Co2Pd2Ni3 (space group Imm2), (100) surface, 5.1 Å film
functional: DFT-PBEsol
magnetic moment: 0.95 μB/atom

orthorhombic LaNi2In (space group Pmma, #51), Hg_{In}, on 1 of 8 sublattice sites
functional: DFT (r2SCAN)
lattice constant a: 5.250 Å
lattice constant b: 4.106 Å
lattice constant c: 7.158 Å
mean distance from the doped site to its 4 nearest neighbours: 2.760 Å
change in volume per atom: -0.369 %

trigonal Li6NCl3(11-20) surface (space group P-3m1, #164), 3.6 Å thick
functional: hybrid DFT (HSE06)
computed band gap: 2.24 eV

hexagonal RbAlPH(11-20) surface (space group P6_3mc, #186), 7.9 Å thick
functional: HLE17
computed smallest direct gap: 2.413 eV